Simulation summary

Crystal, Symmetry, Theory, "Computed E_g,dir − E_g (G0W0, no excitonic effects) [eV]"
GeNbCl₆F₂, "C2/m, monoclinic", G₀W₀@r2SCAN, 0.07
As₃Cl₇, "P1̄, triclinic", G₀W₀@r2SCAN, 0.03
GeNb₂O₆, "C2/c, monoclinic", G₀W₀@r2SCAN, 0.04
MoB₂S₄, "P3m1, trigonal", G₀W₀@r2SCAN, 0.33